Calculated properties

GeTa4O12 [I-4] by DD-r2SCANH with spin-orbit coupling => calculated band gap 5.7 eV